Simulation summary

At the DD-r²SCAN level, Al on Hf's site in HfZrO4 [Pc] (net spin 1 μB at charge 0 and 0 μB at charge -1) (remark: the same atoms are lower as another defect; such values missed their lab check) shows an E(q = 0, R$_{eq}$ of q = -1) − E(q = 0, R$_{eq}$ of q = 0) of 1.35 eV, a Huang–Rhys factor in charge state 0, starting from the geometry of charge state -1 of 39, an effective phonon energy at charge 0, 0/-1 configuration coordinate of 30 meV, an E(q = -1, R$_{eq}$ of q = 0) − E(q = -1, R$_{eq}$ of q = -1) of 1.55 eV, a Huang–Rhys factor in charge state -1, starting from the geometry of charge state 0 of 40 and an effective phonon energy at charge -1, 0/-1 configuration coordinate of 34 meV.
According to HSE06 hybrid DFT, the point defect Mg$_{B}$ in h-BN (net spin 1 μB at charge 0 and 0 μB at charge -1) (remark: it has rearranged away from the named sites; such values missed their lab check) has an E(q = 0, R$_{eq}$ of q = -1) − E(q = 0, R$_{eq}$ of q = 0) of 0.57 eV, a Huang–Rhys factor in charge state 0, starting from the geometry of charge state -1 of 14, an effective phonon energy at charge 0, 0/-1 configuration coordinate of 35 meV, an E(q = -1, R$_{eq}$ of q = 0) − E(q = -1, R$_{eq}$ of q = -1) of 0.66 eV, a Huang–Rhys factor in charge state -1, starting from the geometry of charge state 0 of 16 and an effective phonon energy at charge -1, 0/-1 configuration coordinate of 34 meV.